crystal, system, theory, remark, result
"freestanding HfO2 membrane with (101) faces and 8 cation layers, derived from the polar oIII polymorph (Pca2_1)", "polar along c, each face carrying 2 × 2 F in place of 2 O per 36 Å²", r2SCAN on r2SCAN+rVV10 geometries, not checked against measurements; includes the effect of the field from its faces' net charge; the bare film is only metastable; it may have no barrier to the lower form; only metastable, "energy change from the bare film (per O replaced by 2 F, taking up HF and giving off H2O, negative if favorable) -2.707 eV"
"hydroxylated α-cristobalite SiO2(101) (single silanols, 4.9 OH/nm²)", "band of the torsion of OH bonded to B (mixed with the skeletal bend at B bonded to three O; the lower in wavenumber of 2 such; 2 modes per cell) at the reacting site before the step B-O-H* + Hf(NMe2)4 → B-O-Hf(NMe2)3* + HNMe2 (earlier: BCl3 binds at O-H and loses Cl as HCl, then H2O replaces the grafted group's Cl with OH, releasing HCl (twice)), A_cell = 1.6 nm²", rev-vdW-DF2, "such values missed their lab check in r2SCAN+rVV10; less sure, as it couples to atoms that were held", harmonic wavenumber (intensity-weighted mean) 490 cm-1